## Cs8Li5Cu3Te8 (Pm)
HSE06+D3 results
calculated minimum vertical gap between the valence and conduction bands: 2.32 eV
calculated Eg (with SOC): 2.25 eV
calculated density: 4.79 g/cm3
ΔE vs. competing phases: 38 meV/atom

## Bi3SbS6 (P21/m)
HSE06 hybrid DFT results
calculated minimum vertical gap between the valence and conduction bands: 1.74 eV